{"compound": "Hg₂STe", "space_group": "No. 122", "system": "(110) surface plane, slab thickness = 8.8 Å", "method": "PET-MAD-S 1.6 (machine-learned potential)", "surface energy γ [J m⁻²]": 0.2}
{"compound": "CaAg4Zn2", "space_group": "I4/mmm", "system": "(100) surface, 10.4 Å film", "method": "PET-OMat-S (machine-learned potential)", "surface energy γ [J m⁻²]": 0.8}
{"compound": "Ag8Sb", "space_group": "I4/mmm", "system": "(100) surface, 13.0 Å film", "method": "DFT-HSE06", "remark": "doubtful: it includes the strain energy of another functional's geometry", "surface energy γ [J m⁻²]": 0.8}
{"compound": "strontium iron niobium oxide (Sr₂FeNbO₆)", "space_group": "No. 14", "system": "(010) surface plane, slab thickness = 5.6 Å", "method": "HISS", "remark": "not the ground state; doubtful: it includes the strain energy of another functional's geometry", "surface energy γ [J m⁻²]": 1.1}
{"compound": "indium gallium aluminum phosphide (InGaAlP₃)", "space_group": "No. 9", "system": "(010) surface plane, slab thickness = 17.8 Å", "method": "HISS", "remark": "doubtful: it includes the strain energy of another functional's geometry", "surface energy γ [J m⁻²]": 1.0}
{"compound": "intermetallic Pt₃Pd₂Cu", "space_group": "No. 164", "system": "(101̄0) surface plane, slab thickness = 9.4 Å", "method": "DFT-PBEsol", "surface energy γ [J m⁻²]": 2.1}
{"compound": "TiW3", "space_group": "Fm-3m", "system": "(110) surface, 6.7 Å film", "method": "DFT-PBEsol", "surface energy γ [J m⁻²]": 3.2}
{"compound": "ScRu3Sn2", "space_group": "P-3m1", "system": "(10-10) surface, 11.7 Å film", "method": "MACE-MPA-0 (machine-learned potential)", "surface energy γ [J m⁻²]": 1.9}
{"compound": "RuCo3Ni3", "space_group": "R3m", "system": "(11-20) surface, 3.8 Å film", "method": "SevenNet-0 (machine-learned potential)", "surface energy γ [J m⁻²]": 2.4}
{"compound": "indium germanide (In₅Ge)", "space_group": "No. 65", "system": "(010) surface plane, slab thickness = 8.2 Å", "method": "DFT-HSE06", "remark": "doubtful: it includes the strain energy of another functional's geometry", "surface energy γ [J m⁻²]": 0.3}
{"compound": "MgIr2In", "space_group": "Fm-3m", "system": "(110) surface, 4.5 Å film", "method": "DFT-PBEsol", "surface energy γ [J m⁻²]": 1.6}
{"compound": "francium tin iodide (Fr₂SnI₄)", "space_group": "No. 139", "system": "(100) surface plane, slab thickness = 12.3 Å", "method": "PET-MAD-S 1.6+D3(BJ) (machine-learned potential)", "surface energy γ [J m⁻²]": 0.2}
{"compound": "titanium chromium nitride (TiCrN)", "space_group": "No. 129", "system": "(100) surface plane, slab thickness = 5.9 Å", "method": "MS1", "remark": "doubtful: it includes the strain energy of another functional's geometry", "surface energy γ [J m⁻²]": 3.0}
{"compound": "manganese cobalt germanide (Mn₂Co₃Ge)", "space_group": "No. 164", "system": "(101̄0) surface plane, slab thickness = 6.9 Å", "method": "PET-OMat-S (machine-learned potential)", "surface energy γ [J m⁻²]": 2.4}
{"compound": "silver tin selenide (AgSn₄Se₅)", "space_group": "No. 87", "system": "(110) surface plane, slab thickness = 6.5 Å", "method": "r2SCAN+SOC", "remark": "doubtful: it includes the strain energy of another functional's geometry", "surface energy γ [J m⁻²]": 0.3}
{"compound": "titanium rhodium silicide (TiRh₂Si)", "space_group": "No. 139", "system": "(100) surface plane, slab thickness = 7.8 Å", "method": "DFT-r2SCAN", "surface energy γ [J m⁻²]": 2.3}
{"compound": "intermetallic LaYPt₂", "space_group": "No. 38", "system": "(010) surface plane, slab thickness = 11.5 Å", "method": "DFT-r2SCAN", "surface energy γ [J m⁻²]": 1.3}
{"compound": "intermetallic RhPd₅", "space_group": "No. 123", "system": "(101) surface plane, slab thickness = 10.6 Å", "method": "DFT-PBEsol", "surface energy γ [J m⁻²]": 2.1}
{"compound": "BaIr2B2", "space_group": "I4/mmm", "system": "(101) surface, 11.1 Å film", "method": "PET-OMat-S (machine-learned potential)", "surface energy γ [J m⁻²]": 1.3}
{"compound": "KAu3Sn3", "space_group": "Pmmn", "system": "(001) surface, 9.3 Å film", "method": "DFT-r2SCAN", "surface energy γ [J m⁻²]": 0.5}
{"compound": "nickel boride (Ni₃B)", "space_group": "No. 63", "system": "(100) surface plane, slab thickness = 6.8 Å", "method": "HSEsol", "remark": "doubtful: it includes the strain energy of another functional's geometry", "surface energy γ [J m⁻²]": 2.9}
{"compound": "SrGeSe₃", "space_group": "No. 12", "system": "(001) surface plane, slab thickness = 9.4 Å", "method": "DFT (LDA)", "remark": "doubtful: it includes the strain energy of another functional's geometry", "surface energy γ [J m⁻²]": 0.3}
{"compound": "WZnAl2", "space_group": "I-4m2", "system": "(100) surface, 5.5 Å film", "method": "DFT-PBEsol", "surface energy γ [J m⁻²]": 2.4}
{"compound": "CdHg₄SSe₄", "space_group": "No. 44", "system": "(100) surface plane, slab thickness = 8.6 Å", "method": "DFT-HSE06", "remark": "doubtful: it includes the strain energy of another functional's geometry", "surface energy γ [J m⁻²]": 0.2}
{"compound": "gold indium antimonide (Au₆In₃Sb₂)", "space_group": "No. 14", "system": "(010) surface plane, slab thickness = 11.3 Å", "method": "r2SCAN+D3(BJ)-ATM", "surface energy γ [J m⁻²]": 0.6}
{"compound": "intermetallic Sc₄NbCo₅", "space_group": "No. 123", "system": "(101) surface plane, slab thickness = 12.1 Å", "method": "HISS", "remark": "doubtful: it includes the strain energy of another functional's geometry", "surface energy γ [J m⁻²]": 2.2}
{"compound": "vanadium cobalt germanide (VCoGe)", "space_group": "No. 62", "system": "(010) surface plane, slab thickness = 3.6 Å", "method": "DFT-r2SCAN", "surface energy γ [J m⁻²]": 2.1}
{"compound": "AgZnGaSe3", "space_group": "Cm", "system": "(010) surface, 10.0 Å film", "method": "SevenNet-0 (machine-learned potential)", "surface energy γ [J m⁻²]": 0.2}
{"compound": "CsAuC2", "space_group": "P4/mmm", "system": "(110) surface, 16.7 Å film", "method": "DFT-r2SCAN", "surface energy γ [J m⁻²]": 0.1}
{"compound": "intermetallic V₃Ga₂", "space_group": "No. 127", "system": "(100) surface plane, slab thickness = 6.5 Å", "method": "BEEF-vdW", "remark": "doubtful: it includes the strain energy of another functional's geometry", "surface energy γ [J m⁻²]": 2.3}
{"compound": "intermetallic TiPt₅", "space_group": "No. 65", "system": "(100) surface plane, slab thickness = 9.7 Å", "method": "HISS", "remark": "doubtful: it includes the strain energy of another functional's geometry", "surface energy γ [J m⁻²]": 2.4}
{"compound": "ScIn3S6", "space_group": "P21/m", "system": "(010) surface, 3.8 Å film", "method": "DFT (LDA)", "remark": "doubtful: it includes the strain energy of another functional's geometry", "surface energy γ [J m⁻²]": 0.4}